Simulation summary

Task: estimate the r2SCAN+rVV10 shifted to the HSE06 gap result for chrysene (C18H12).
Answer: onset of direct absorption at 1 per μm 3.21 eV, calculated onset above band gap 0.12 eV, onset of direct absorption at 10 per μm 3.37 eV, direct absorption at 589 nm 0.00 per μm and efficiency of an ideal solar cell 0.5 μm thick by direct absorption 2.6 %

Q: What does DFT (r2SCAN) give for OsB2 (P63/mmc, No. 194)?
A: The formation energy is -0.2 eV/atom.

Q: What does hybrid DFT (HSE06) give for Mn2AlO4 (Pnma)?
A: The sizes of the largest moments within atomic spheres (Mn) is 4.22 μB.

Q: What does r2SCAN+rVV10 give for cubic K3Bi?
A: The energy above hull is 0.0 meV/atom, the cohesive energy is 1.83 eV/atom, the density is 3.49 g/cm³ and the formation energy with spin-orbit coupling is -0.492 eV/atom.
Experimentally, K3Bi (P63/mmc) has a formation enthalpy of -226.5 kJ/mol. Experimentally, K3Bi (P63/mmc) has a density of 2.98 g/cm³.

Task: estimate the DFT (r2SCAN) result for PbHg2UO6 (R-3, No. 148).
Answer: mean electron effective mass 44.00 m_e

Q: What does r2SCAN + spin-orbit coupling give for fresnoite-type (NH4)2V3O8?
A: The spin magnetisation is 0.05 T.

Q: What does DFT (r2SCAN) give for La2Pd9Au (P4/mmm, No. 123) (remark: metallic, and in good metals electrons carry most of the heat)?
A: The bulk over shear modulus is 3.28, the longitudinal sound speed is 4.03 km/s, the transverse sound speed is 1.88 km/s, the mean sound speed is 2.11 km/s, the Debye temperature is 242 K and the minimum lattice thermal conductivity is 0.64 W/(m K).

Task: estimate the DFT (r2SCAN) result for La5Ga2 (C2/c, No. 15).
Answer: site moments (Ga) -0.05 μB

Task: estimate the r2SCAN+rVV10 result for C14H22CoN4O10 (P-1, No. 2).
Answer: magnetisation 0.079 T

Q: What does DFT (r2SCAN) give for Ca2Rh5Ga2Ge (P4/mbm)?
A: The plasma frequency is 2.57 eV, the rms Fermi velocity is 4.10 ×10⁵ m/s, the resistivity times mean free path is 33.6 ×10⁻¹⁶ Ω m², the lowest plasma frequency is 2.57 eV, the highest plasma frequency is 2.59 eV and the resistivity times mean free path along best axis is 32.5 ×10⁻¹⁶ Ω m².

Q: What does r2SCAN + spin-orbit coupling give for Cs2Sn2Ge2O7 (P-3m1)?
A: The valence spin splitting is 0.00 meV, the valence spin splitting coefficient α is 0.00 eV Å, the conduction spin splitting is 0.00 meV and the conduction spin splitting coefficient α is 0.00 eV Å.

Q: What does DFT (r2SCAN) give for CaAc2Si2 (P4/mbm)?
A: The unscreened plasma energy of free electrons is 2.10 eV, the least unscreened plasma energy over polarisations is 2.02 eV, the lowest plasmon is 12.11 eV, the sunlight absorbed by an opaque piece is 52 %, the daylight through a 10 nm film is 26 % and the width of hyperbolic range is 0.00 eV.

Q: What does DFT (r2SCAN) give for ScPt2Si3 (C2/m, No. 12)?
A: The states at the Fermi level is 0.39 per eV per atom.

Task: estimate the DFT (r2SCAN) result for Sr3Au2Ga9 (Immm).
Answer: mean Bader charge (Sr) 1.34 e, mean Bader charge (Au) -0.96 e and mean Bader charge (Ga) -0.23 e

Task: estimate the DFT (r2SCAN) result for Y2MgRh3 (P-3m1, No. 164).
Answer: colour CIELAB (L*) 78, colour CIELAB (a*) 2, colour CIELAB (b*) 15 and colour CIELAB (C*) 15

Task: estimate the DFT (r2SCAN) result for CaNbVIr2 (I-4m2).
Answer: colour CIELAB (L*) 74, colour CIELAB (a*) -4, colour CIELAB (b*) 5 and colour CIELAB (C*) 6

Q: What does r2SCAN+rVV10 give for KEuPSe4 (Pnma, No. 62)?
A: The net magnetic moment is 1.0 μB/atom.

Q: What does r2SCAN+rVV10 give for KAl2(PO4)2F·4H2O (Pba2, No. 32)?
A: The hole mass (along b) is 16 m_e and the hole mass (along a) is 18 m_e.

Task: estimate the r2SCAN+rVV10 result for C8H8CuN10O4 (P21/c, No. 14).
Answer: magnetisation 0.037 T

Q: What does DFT (r2SCAN) give for YAgIn6 (Cmmm, No. 65)?
A: The electrons per atom (filled shells, In 5p) is 1.9 and the band centre from the Fermi level (filled shells, In 5p) is -3.30 eV.

Q: What does DFT (r2SCAN) give for Ag2CuSnS4 (I-4, No. 82)?
A: The permittivity at 633 nm (ε1) is 5.8 and the permittivity at 633 nm (ε2) is 0.89.

Q: What does DFT (r2SCAN) give for Li3BaReN3 (R-3, No. 148)?
A: The distance to the next valence band is 0.06 eV.

Q: What does DFT (r2SCAN) give for Pd2PtAu (R-3m)?
A: The states at the Fermi level per eV per atom of its element (Pd 4d) is 1.25, the states at the Fermi level per eV per atom of its element (Pt 5d) is 1.48 and the states at the Fermi level per eV per atom of its element (Au 5d) is 0.18.

Q: What does DFT (r2SCAN) give for Rb2CrO4 (Pnma)?
A: The bulk modulus is 28 GPa.

Q: What does DFT (r2SCAN) give for NiRhIr (I4mm)?
A: The mean Bader basin volume (Ni) is 10.0 Å³, the mean Bader basin volume (Rh) is 13.7 Å³ and the mean Bader basin volume (Ir) is 14.9 Å³.

Task: estimate the DFT (r2SCAN) result for Nb2SbO6 (C2/c, No. 15).
Answer: calculated whole band gap of the insulating spin 3.27 eV

Q: What does DFT (r2SCAN) give for Y4Si3 (I-43d)?
A: The field gradient Vzz (Y) is -1.45 ×10²¹ V/m², the field gradient's asymmetry (Y) is 0.00, the field gradient Vzz (Si) is 2.42 ×10²¹ V/m² and the field gradient's asymmetry (Si) is 0.00.

Task: estimate the DFT (r2SCAN) result for Ti4Ta2Si3C3 (C2/c).
Answer: mean interband ε2 from 800 to 2500 nm 24

Task: estimate the DFT (r2SCAN) result for Cu3Zn (Imm2, No. 44).
Answer: nearest neighbours (Cu–Cu) 2.55 Å and nearest neighbours (Cu–Zn) 2.55 Å

Task: estimate the DFT (r2SCAN) result for RbSnO(AsO4) (Pna21, No. 33).
Answer: distance to the next valence band 0.00 eV

Task: estimate the DFT (r2SCAN) result for ScFe4Al (F-43m, No. 216).
Answer: nearest neighbours (Fe–Fe) 2.44 Å, nearest neighbours (Fe–Al) 2.86 Å and nearest neighbours (Sc–Fe) 2.86 Å

Task: estimate the DFT (r2SCAN) result for Cu2GeSe2S (Cmc21, No. 36).
Answer: distance to the next valence band 0.02 eV